| formula | symmetry | case | method | remark | result | measured |
|---|---|---|---|---|---|---|
| triclinic Y$_{2}$In$_{2}$Se$_{3}$S$_{3}$ | P1, No. 1 | - | SevenNet-0 (machine-learned potential) | - | transverse speed of sound in a polycrystal 1.664 km/s; elastic Debye temperature 188.0 K | - |
| tetragonal LaOs$_{2}$Si$_{2}$ | I4/mmm, No. 139 | - | BEEF-vdW | - | volume 18.0 Å³/atom | - |
| Ag2AlBS4 | I-4 | +1.5% biaxial strain in the (001) plane | optB88-vdW | - | volume 19.4 Å³/atom | - |
| tetragonal LaPdGe$_{2}$Sn | I4mm, No. 107 | - | DFT-PBEsol | - | density of states within about 0.2 eV of the Fermi level 0.267 states/eV per atom; shear modulus (Hill average) 28.16 GPa; Young's modulus (Hill average) 76.66 GPa; elastic constant C11 126.1 GPa; elastic constant C12 88.86 GPa; elastic constant C13 67.87 GPa | - |
| Tl2PdCl3Br | Amm2 | - | PBEsol+DMFT | - | calculated band gap 1.27 eV | - |
| monoclinic Ag$_{2}$Ga$_{2}$S$_{3}$Te | C2, No. 5 | - | DFT-PBEsol | - | lowest optical phonon at the zone centre (negative if imaginary) 23.00 cm⁻¹ | - |
| Hf3Zr2TiSn2 | Fmmm | - | DFT-PBEsol | - | longitudinal speed of sound in a polycrystal 4.100 km/s; transverse speed of sound in a polycrystal 2.018 km/s; elastic Debye temperature 246.2 K | - |
| In4NP3 | Pmm2 | - | DFT-r2SCAN | without LO-TO splitting | top optical phonon 491 cm-1 | - |
| tetragonal BaZnIn$_{3}$ | I4mm, No. 107 | - | DFT-HSE06 | - | lowest optical phonon at the zone centre (negative if imaginary) 55.21 cm⁻¹ | - |
| monoclinic LaCN$_{2}$F | P2$_{1}$/m, No. 11 | - | SCAN+rVV10 | - | volume 13.2 Å³/atom | - |
| ruthenium | - | uniaxially strained by +3% along [0001] | DFT-HSE06 | - | calculated band gap 0.00 eV | unstrained Ru (hexagonal, P63/mmc): band gap = 0 eV (a metal, no gap) |
| orthorhombic RuWO$_{5}$ | Amm2, No. 38 | - | DFT-PBEsol | - | elastic Debye temperature 529.0 K | - |
| hexagonal Ti$_{3}$AsN$_{2}$ | P6$_{3}$/mmc, No. 194 | - | MS2 | - | density of states within about 0.4 eV of the Fermi level 0.496 states/eV per atom | - |
| hexagonal RbAlPH | P6$_{3}$mc, No. 186 | biaxially strained by -3% in the (0001) plane | B3LYP+SOC | - | lowest optical phonon at the zone centre (negative if imaginary) 59.03 cm⁻¹ | - |
| tetragonal LiBiF$_{4}$ | I4$_{1}$/amd, No. 141 | - | DFT-r2SCAN | - | hole mass (harmonic mean over directions) 3.248 m_e | - |
| Mo3Ru2Cu3 | Amm2 | - | DFT-r2SCAN | - | density of states within about 0.2 eV of the Fermi level 0.786 states/eV per atom | - |
| orthorhombic Ti$_{2}$RhAl$_{5}$ | Cmmm, No. 65 | - | optB88-vdW | - | density of states within about 0.2 eV of the Fermi level 0.600 states/eV per atom | - |
| rhombohedral ordered Ga$_{0.5}$Al$_{0.5}$Sb | R3m, No. 160 | biaxially strained by +1.2% in the (0001) plane | WC | doubtful: the gap is so narrow that the bands may be crossed or inverted | calculated band gap 0.08 eV | - |
| tetragonal HfAg$_{5}$ | P4/mmm, No. 123 | biaxially strained by +1% in the (001) plane | MACE-MPA-0 (machine-learned potential) | - | volume 18.7 Å³/atom | - |
| CuAlSe2 | P42/m | +1.5% biaxial strain in the (001) plane | DFT-PBEsol | - | energy relative to the unstrained cell 0.981 meV/atom; mean in-plane stress, positive in tension 0.395 GPa | - |
| monoclinic VPt$_{2}$Se$_{4}$Te$_{2}$ | C2/m, No. 12 | - | optPBE-vdW | - | volume 23.9 Å³/atom | - |
| tetragonal MnCoAl$_{4}$ | P4/mmm, No. 123 | - | MACE-MPA-0 (machine-learned potential) | - | volume 12.7 Å³/atom | - |
| rhombohedral Mg$_{3}$Zn$_{4}$S$_{5}$Se$_{2}$ | R3m, No. 160 | - | DFT-PBEsol | - | bulk modulus 64 GPa | - |
| R-niobium pentoxide | C2/m, No. 12 | uniaxially strained by -3% along [001] | r²SCAN+D3(BJ)-ATM | doubtful | lowest optical phonon at the zone centre (negative if imaginary) 37.28 cm⁻¹ | - |
| CaSnPbTe3 | Imm2 | - | vdW-DF3-opt1 | doubtful: it includes the strain energy of another functional's geometry | energy of mixing from CaPb2Te3 and CaSn2Te3 in the Immm structure 1.265 meV/atom | - |
| Au2Ge2BiSb | Pm | - | DFT-PBEsol | - | volume 22.3 Å³/atom | - |
| orthorhombic ZrTiPbO$_{2}$ | Cmcm, No. 63 | - | LDA (VWN) | - | net moment 0.14 μB/atom | - |
| B2PAs | Pmc21 | - | TASK | - | calculated smallest direct gap 1.424 eV | - |
| cubic MnFeNiGa | F$\bar{4}$3m, No. 216 | at a pressure of 10 GPa | PBEsol+SOC | - | density of states within about 0.2 eV of the Fermi level 0.615 states/eV per atom; largest spin moment on one atom 2.694 μB; largest orbital moment on one atom, in size 0.021 μB | - |
| FeB-type MnB | Pnma | - | optB88-vdW | - | density of states within about 0.2 eV of the Fermi level 0.582 states/eV per atom; spin polarisation near the Fermi level 34.44 %; largest spin moment on one atom 1.899 μB | - |
| tetragonal SrPtSn | P4/nmm, No. 129 | - | SevenNet-l3i5 (machine-learned potential) | - | energy of formation -0.81 eV/atom | - |
| BaPtSeO6 | P312 | - | MS1 | - | volume 14.7 Å³/atom | - |